Formula	Space group	System	Method	Distance between C and its nearest neighbor Se in the +2 charge state [Å]	Distance between C and its nearest neighbor Se in the +1 charge state [Å]	Distance between C and its nearest neighbor Se in the 0 charge state [Å]	Distance between C and its nearest neighbor Se in the -1 charge state [Å]
Zn<sub>3</sub>MgSe<sub>4</sub>	P-43m	interstitial carbon atom (C<sub>i</sub>), alloy with ordered site occupancies	hybrid DFT (HSE06)	1.86	1.92	1.82	1.89